Simulation summary

PBEsol on HSE06 geometries run on monoclinic ZrO2 (No. 14), ruthenium dopant on a zirconium site, charge -1, spin 1/2, about C1 symmetry, nucleus: Zr with 7 O at 2.05 to 2.29 Å, 3.33 Å from the atom with the most spin (remark: not checked against measurements) finished: quadrupole coupling eQVzz/h of ⁹¹Zr = -26.2 MHz